First-principles data

Formula	Case	Functional	Remark	Mean energy of the lowest majority-spin Nb d level in the conduction band (above the valence band edge) [eV]	Bottom of the lowest majority-spin Nb d level in the conduction band (above the valence band edge) [eV]	Top of the lowest majority-spin Nb d level in the conduction band (above the valence band edge) [eV]	Occupation of the lowest conduction-band Nb d level in the majority spin channel [%]	Share on Nb of the lowest majority-spin Nb d level in the conduction band [%]
InGaZnO4 (R3m) with Nb on 25% of the Zn sites (3.1×10²¹ cm⁻³)	crystal with Ga and Zn in separate layers, periodic array of neutral dopants, at the undoped r2SCAN lattice, no spin-orbit coupling	LAK on r²SCAN geometries	not checked against measurements; the valence band edge is ill-defined	3.01	2.85	3.14	100	78